Compound; Space group; Case; Theory; Volume per atom [A^3/atom]
CdSiN2; I-42d; -0.75% isotropic strain within the (001) plane; DFT (r2SCAN); 11.8